compound  symmetry  functional  theoretical direct band gap [eV]
Rb$_4$Hg$_3$Sn$_3$F$_{18}$  C2/m  hybrid DFT (HSE06)  3.36